Computed values

Cu₅ZnSi (Cmcm) by r2SCAN => reflectance (450 nm) 60 %, reflectance (550 nm) 65 %, reflectance (633 nm) 65 %, reflectance (650 nm) 65 %
SrCa₂ZnN (P4/mmm) by r2SCAN+rVV10 => mean Bader charge (Sr) 1.29 e, mean Bader charge (Ca) 1.33 e, mean Bader charge (Zn) -1.87 e, mean Bader charge (N) -2.08 e
CaY2Cu9 (R-3m) by r2SCAN => nearest neighbours (Cu–Cu) 2.49 Å, nearest neighbours (Y–Cu) 2.95 Å, nearest neighbours (Ca–Cu) 2.96 Å
Ag₂PdBr₄ (Cmce) by r2SCAN+rVV10 => energy above hull 15 meV/atom, cohesive energy 2.79 eV/atom, density 5.89 g/cm³
K₂Ce₂SnSe₆ (C2/m) by r2SCAN+rVV10 shifted to the HSE06 gap => refractive index at long wavelengths 2.71, electronic permittivity 7.33, refractive index at 589 nm 2.69, birefringence at long wavelengths 0.586, birefringence at 589 nm 0.271, onset of direct absorption at 1 per μm 1.26 eV
Y₂IrGe₂ (P4/mbm) by r2SCAN => states at the Fermi level per eV per atom of its element (Y 4d) 0.69, states at the Fermi level per eV per atom of its element (Ir 5d) 0.39, states at the Fermi level per eV per atom of its element (Ge 4s) 0.012, states at the Fermi level per eV per atom of its element (Ge 4p) 0.13
Bi₂MgO₅ (P2₁/c) by r2SCAN => electron density of states mass 3.8 m_e, effective density of conduction states at 300 K 1.9e+20 per cm³, distance to the next conduction band 0.00 eV, hole mass 5.8 m_e, hole density of states mass 8.1 m_e, effective density of valence states at 300 K 5.8e+20 per cm³
Fe₂NiIr₅ (I4/mmm) by r2SCAN => field gradient Vzz (Fe) 2.33 ×10²¹ V/m², field gradient's asymmetry (Fe) 0.24, field gradient Vzz (Ni) 3.04 ×10²¹ V/m², field gradient's asymmetry (Ni) 0.00, quadrupole coupling size (Ni) 11.9 MHz, highest NQR line (Ni) 5.95 MHz
Th3P4-type Nd₃Te₄ by r2SCAN+rVV10 => energy of formation -1.70 eV per atom
AgZnAsS₃ (Cc) by r2SCAN => mean Bader charge (Ag) 0.45 e, mean Bader charge (Zn) 0.96 e, mean Bader charge (As) 0.90 e, mean Bader charge (S) -0.77 e
RbTl2ScBr6 (R-3) by r2SCAN+SOC => valence spin splitting 0.00 meV, valence spin splitting coefficient α 0.00 eV Å, conduction split off energy 0.097 eV, conduction spin splitting 0.00 meV, conduction spin splitting coefficient α 0.00 eV Å
Rh₃Ir₂Zn (P4/mmm) by r2SCAN => volume 13.8 Å³ per atom
Tl6SBr4 (P4/mnc) by r2SCAN+rVV10 => energy above hull 0.0 meV/atom, cohesive energy 2.92 eV/atom, density 7.55 g/cm³, formation energy with spin-orbit coupling -0.740 eV/atom [expt.: formation enthalpy = -791.3 kJ/mol (298 K, EMF)]
Rb₂K₃AgBr₆ (C2/m) by r2SCAN+rVV10 => electrons per atom (filled shells, Rb 4p) 6.0, band centre from the valence band top (filled shells, Rb 4p) -9.52 eV, electrons per atom (filled shells, K 3p) 6.0, band centre from the valence band top (filled shells, K 3p) -12.39 eV, electrons per atom (filled shells, Ag 4d) 10, band centre from the valence band top (filled shells, Ag 4d) -1.62 eV
Y2CrNiSi2C (Cm) by r2SCAN => magnetisation 0.15 T, spin polarisation at Fermi level -1 %
CaAlF₅ (P2₁2₁2₁) by HSE06 => calculated least direct gap 9.85 eV, calculated band gap with spin-orbit coupling 9.85 eV